Calculations on Tl₅Br₃I₂ (space group C2/m) with DFT-PBEsol yield a mean electron mass of 0.26 electron masses.
Calculations on SnSi₄O₉ (space group C2) with AK13 (remark: doubtful) yield a mean electron mass of 2.18 electron masses.
With WC, we obtain for PbMg₂CdZn₂Se₆ (space group Cm) a mean electron mass of 0.27 electron masses.
Calculations on PbCdSTe (space group Cm) with DFT (r2SCAN) (remark: doubtful) yield a mean electron mass of 0.23 electron masses.
Calculations on Li2InGaSe4 (space group I-4) with rev-vdW-DF2 yield a mean electron mass of 0.22 electron masses.
Calculations on Rb₂Pd₃Se₄ (space group Fmmm) with r2SCAN+D3(BJ) yield a mean electron mass of 0.69 electron masses.
Calculations on TlMgRhI₆ (space group P312) with DFT (r2SCAN) yield a mean electron mass of 0.84 electron masses.
With DFT (LDA), we obtain for MgCd₃STe₃ (space group R3m) a mean electron mass of 0.10 electron masses.
With DFT (LDA), we obtain for YNbO4 (space group P2/c) a mean electron mass of 1.81 electron masses.
With DFT-PBEsol, we obtain for KTlInTaSe₄ (space group I222) a mean electron mass of 0.99 electron masses.
With TASK, we obtain for Zn₃Pb₃Se₅Te (space group P3m1) a mean electron mass of 1.01 electron masses.
Calculations on CsYW₂O₈ (space group P3̄m1) with DFT-PBEsol yield a mean electron mass of 1.13 electron masses.
Calculations on RbAuI2 (space group P63/mmc) with DFT (r2SCAN) yield a mean electron mass of 0.56 electron masses.
With DFT-PBEsol, we obtain for Hg₂MoWO₈ (space group C2) a mean electron mass of 0.79 electron masses.
Calculations on Sc₂InYN₄ (space group P4mm) with MGGAC yield a mean electron mass of 0.33 electron masses.
With DFT (LDA), we obtain for KGaO2 (space group Pna21) a mean electron mass of 0.38 electron masses.
With hybrid DFT (HSE06), we obtain for AgZn₂BO₄ (space group I4̄2m) a mean electron mass of 0.33 electron masses.
Calculations on SnHfSSe₃ (space group P3m1) with BEEF-vdW yield a mean electron mass of 0.48 electron masses.
With r2SCAN+SOC, we obtain for ZrSe2S6 (space group C2/m) a mean electron mass of 0.25 electron masses.
With DFT (r2SCAN), we obtain for CaMg₅N₄ (space group C2) a mean electron mass of 0.20 electron masses.
With HLE17, we obtain for MgZn₂As₂ (space group P3̄m1) a mean electron mass of 0.19 electron masses.
Calculations on LiY2C3O9F (space group P-6m2) with DFT-PBEsol (remark: doubtful) yield a mean electron mass of 1.81 electron masses.
Calculations on Sr₂Ca₂Mg₂Sb₃As (space group Cm) with r2SCAN+D3(BJ) yield a mean electron mass of 0.30 electron masses.
With HSE06+D3(BJ), we obtain for ScSb₃SeTe₅ (space group Pm) (remark: doubtful) a mean electron mass of 0.20 electron masses.
Calculations on Hg₃Zn₃S₅Se (space group P3m1) with DFT-PBEsol (remark: doubtful: the gap is so narrow that the bands may be inverted) yield a mean electron mass of 0.05 electron masses.
With DFT (r2SCAN), we obtain for SrCa5Se6 (space group C2/m) (remark: doubtful) a mean electron mass of 0.40 electron masses.
With optB88-vdW, we obtain for Na₂HfZr₃N₆ (space group Cm) (remark: doubtful) a mean electron mass of 0.76 electron masses.
Calculations on MgCd₃S₂Te₂ (space group Amm2) with DFT (r2SCAN) yield a mean electron mass of 0.15 electron masses.
Calculations on In3Ga2Al2Sb7 (space group I-4m2) with HISS yield a mean electron mass of 0.08 electron masses.
Calculations on AgIn₂PSe₂ (space group I4̄m2) with MN15-L yield a mean electron mass of 0.07 electron masses.
Calculations on TiSn₃C₄ (space group P3m1) with GLLB-SC yield a mean electron mass of 0.77 electron masses.
Calculations on Cd₂SnS₄ (space group I4̄2m) with DFT (r2SCAN) yield a mean electron mass of 0.25 electron masses.